Crystal	System	Method	Result
the transition state of the gas-phase ligand exchange Ru(CH2CHCH2)2(cod) + AlCl3 → Ru(CH2CHCH2)(cod)Cl + Al(CH2CHCH2)Cl2	singlet path, step 1 of 2; cod: 1,5-cyclooctadiene	ωB97X-D3(BJ)	Ru-C distance (bond that the reaction breaks) 2.36 Å; Ru-C Mayer bond order (bond that the reaction breaks) 0.88; Al-Cl distance (bond that the reaction breaks) 2.14 Å; Al-Cl Mayer bond order (bond that the reaction breaks) 0.98; Ru-Cl distance (bond that the reaction forms) 3.75 Å; Ru-Cl Mayer bond order (bond that the reaction forms) 0.05
gas-phase reaction Ru(C2H5)Cp(CO)2 + Si(NH2)4 → Ru(C2H5)(NH2)(CO)2 + Si(NH2)3(cyclo[CHCHCHCHCH])	second reactant: a molecular model of an amino group; surface modeled: silicon nitride	ωB97X-D3(BJ)	Ru-C distance (reacting bond in the first reactant) 2.25 Å; Ru-C Mayer bond order (reacting bond in the first reactant) 1.82; Hirshfeld charge on the Ru in the first reactant 0.33 e; Si-N distance (reacting bond in the second reactant) 1.72 Å; Si-N Mayer bond order (reacting bond in the second reactant) 1.18; Hirshfeld charge on the Si in the second reactant 0.46 e